{"compound": "indium monosulfide (InS)", "space_group": "No. 225", "method": "WC", "remark": "doubtful: it includes the strain energy of another functional's geometry", "total-energy difference E − E_Pnnm [meV atom⁻¹]": 79.38}